| crystal | system | method | remark | ¹⁷O quadrupolar coupling constant C_Q [MHz] |
|---|---|---|---|---|
| low-density non-crystalline InGaZnO$_{4}$ (mass density 5.24 g/cm³) | O atom (bonded to 1 In and 2 Ga; 3.54 Å from the defect) at an O vacancy holding one H (charge +1; as H on metal; the missing O was bonded to 1 In and 2 Zn; nearest metals In at 1.9 Å, Zn at 2.2 Å, Zn at 2.3 Å, Zn at 3.3 Å and In at 4.1 Å) | LAK on r2SCAN geometries | such values missed their lab check; a learned potential made the glass; includes a lasting rearrangement of the glass | 5.63 |